{"formula": "LaSc2Al3", "sg": "P4/mmm", "xc": "MACE-MPA-0 (machine-learned potential)", "Voigt–Reuss–Hill shear modulus [GPa]": 34.43, "E_Hill [GPa]": 88.28, "second-order elastic constant C11 [GPa]": 81.66, "second-order elastic constant C12 [GPa]": 55.37, "second-order elastic constant C13 [GPa]": 61.10, "second-order elastic constant C33 [GPa]": 92.49}
{"formula": "Co3Ag3Cu", "sg": "R3m, No. 160", "xc": "PET-OMat-S (machine-learned potential)", "Voigt–Reuss–Hill shear modulus [GPa]": 42.16, "E_Hill [GPa]": 113.8, "second-order elastic constant C11 [GPa]": 210.7, "second-order elastic constant C12 [GPa]": 104.0, "second-order elastic constant C13 [GPa]": 77.95, "second-order elastic constant C33 [GPa]": 197.2}